Crystal & System & Theory & Remark & E_a,des of the gaseous product at 400 °C (Arrhenius) [eV] & log10 of the prefactor of desorption of the gaseous product in s⁻¹ at 400 °C & Common logarithm of k_des in s⁻¹ for the volatile product at 400 °C \\
\hline
amorphous Ta2O5 surface with an OH density of 4.7 nm⁻² & reaction [C4H9S]* + MoO2Cl2 → Cl* + [C4H9S]MoO2Cl at a full inhibitor layer of butanethiol (bound by BuSH + OH* → C4H9S* + H2O; 3.1 per nm²), 10 Pa gas pressure, 1.27 nm² cell & transition-state theory on r²SCAN+rVV10 & not checked against measurements; one patch of a glass that a learned potential made; the slab has a lower form; with estimated vibrations & 1.14 & 20.4 & 11.9 \\